| Compound | System | Functional | Remark | Result |
|---|---|---|---|---|
| polar orthorhombic ZrO2 (space group 29) with cation-site Sc at 12.5% and compensating O vacancies on 3.12% of the O sublattice | 0 GPa, Zr28Sc4O62 quasirandom supercell, single configuration, single domain, 1-axis on the long axis, 3-axis on the polarization vector as defined from cubic fluorite | PBEsol | not checked against measurements; functionals disagree widely | d33 piezoelectric coefficient 0.0 pm/V; effective thin-film piezoelectric constant d33,f, clamped in plane, along c -0.16 pm/V |
| polar orthorhombic (Pca21) Hf0.5Zr0.5O2 with Y on 3.12% of the cation sites, Gd on 3.12% of the cation sites and compensating vacancies on 1.56% of the O sites | stress-free, one quasi-random Hf15Zr15YGdO63 cell, single domain, axis 1 the long one and 3 along the polarization as counted from fluorite | PBEsol | not checked against measurements | d33 piezoelectric coefficient -2.4 pm/V; d31 piezoelectric coefficient -1.6 pm/V; d32 piezoelectric coefficient -2.7 pm/V; d15 piezoelectric coefficient -2.5 pm/V; d24 piezoelectric coefficient 8.4 pm/V; effective thin-film piezoelectric constant d33,f, clamped in plane, along c -3.84 pm/V |
| w-Al0.75Sc0.25N with 12.5% Si and 4.17% compensating vacancies on the cation sublattice | zero pressure, one Al28Sc12Si6N48 SQS, single-domain state | HSE06 | the same calculation in r2SCAN+rVV10 missed its lab check | d33 piezoelectric coefficient 13.7 pm/V; d31 piezoelectric coefficient -4.6 pm/V; d15 piezoelectric coefficient -2.1 pm/V; effective thin-film piezoelectric constant d33,f, clamped in plane, along c 9.37 pm/V |
| orthorhombic Pca2_1 ZrO2 with Y and Ce on 12.5% and 6.25% of the cation sites and compensating V_O on 3.12% of the O sites | 0 GPa, Zr26Y4Ce2O62 quasirandom supercell, single configuration, single domain, 1-axis on the long axis, 3-axis on the polarization vector as defined from cubic fluorite | r2SCAN+rVV10 | not checked against measurements; the polar phase is strongly distorted | d33 piezoelectric coefficient -0.8 pm/V; d31 piezoelectric coefficient 3.1 pm/V; d32 piezoelectric coefficient -2.3 pm/V; d15 piezoelectric coefficient 1.4 pm/V; d24 piezoelectric coefficient 15.3 pm/V; effective thin-film piezoelectric constant d33,f, clamped in plane, along c -0.81 pm/V |